[r2SCAN+rVV10] ScGeTe3 in P2_1/m, no. 11: cell volume per atom = 29.7 Å³ per atom
[r2SCAN] V12Al3C8 in P63/mcm, interstitial Fe: lattice volume expansion due to a single iron interstitial = 11.9 Å3, change in total cell magnetisation on addition of one iron atom = 2.83 μ_B
[r2SCAN] NaOCN(11-20) slab in R3m, no. 160: E_surf = 0.26 J m⁻²
[r2SCAN] Ga6CuAc in P4/mmm, no. 123: shear modulus = 46 GPa, modulus of elasticity = 116 GPa
[HSE06] NaAlI4 in Pnma: theoretical electronic band gap = 4.49 eV
[r2SCAN] Ni3W(112) slab in I4/mmm, no. 139, spin polarisation off: E_surf = 2.60 J m⁻²
[HSE06 with spin-orbit coupling where it matters, at 300 K] Ga3CuAs2Se2 in P-4m2, no. 115: HSE06 hole DOS mass = 0.50 m₀
[G0W0 with the Bethe-Salpeter equation (from r2SCAN)] ScZnCsS3 in Cmcm, no. 63 (remark: estimated for the indirect exciton, with the direct one at 3.50 eV): theoretical optical gap E_opt from G_0W_0 plus the Bethe-Salpeter equation = 3.44 eV
[HSE06+D3] Pb16O15Te in Cm: theoretical electronic band gap = 2.23 eV
[r2SCAN] AlNb3C in Cmcm, no. 63, interstitial P (remark: with one C atom pushed out of its site, with the framework broken): single-atom phosphorus binding energy in the host = -1.79 eV
[r2SCAN+rVV10] Al7Si16AsO48 in P1, no. 1: bulk modulus B0 = 55 GPa
[r2SCAN] TcMoTa2 in Fm-3m, no. 225: bulk modulus B0 = 256 GPa
[r2SCAN] In5CuRh6 in Cmmm, no. 65: mass per unit volume = 10.98 g/cc, energy relative to the most stable decomposition products = -15 meV per atom, energy of cohesion = 4.49 eV atom⁻¹, electronic DOS g(EF) = 0.21 per eV per atom
[r2SCAN] CaDy2Te4 in C2/m: shear modulus = 21 GPa, modulus of elasticity = 51 GPa
[r2SCAN] Nb2RuIr3 in Cmmm: formation energy per atom = -0.59 eV atom⁻¹
[optB86b-vdW] InScS3 in Cmc2_1, no. 36: net spin moment = 0.00 μB per atom